Calculated properties

When a free-standing (001) film of 6 cation layers cut from polar orthorhombic (Pca21) HfO2 (polar axis c, with 1 × (O replaced by N on the positive face and O replaced by F on the negative face) per 26 Å² cell) is calculated with PBEsol on r2SCAN+rVV10 geometries (remark: not checked against measurements; rough, as the bare film leaves this phase), the energy change from the bare film (per pair of charges put on the faces, taking up HF and NH3 and giving off H2O, negative if favorable) is 2.379 eV. We ran r2SCAN on r2SCAN+rVV10 geometries on a freestanding (112)-oriented tetragonal Hf₀.₅Zr₀.₅O₂ (P42/nmc) thin film with a thickness of 8 cation layers (indices based on a 3.6 × 3.6 × 5.2 Å unit cell, alternating Hf/Zr layers, 1 substitution(s) of 2 Cl for one O per 37 Å² on each side) (remark: not checked against measurements; the film left that phase as it relaxed, and what it became depends on the search; rough, as the bare film leaves this phase) and found that its E(products) − E(reactants) per O replaced by 2 Cl when the clean slab reacts with HCl and liberates H₂O is -2.617 eV. When a free-standing (001) film of 6 cation layers cut from polar orthorhombic (Pca21) ZrO2 (polar axis c, with 1 NH3 taken up on each face per 27 Å² cell, faces named by its polarization as cut) is calculated with LDA on r2SCAN+rVV10 geometries (remark: not checked against measurements; the film left that phase as it relaxed, and what it became depends on the search; rough, as the bare film leaves this phase), the E_ads per NH₃ on the clean slab (negative if exothermic) is -2.103 eV.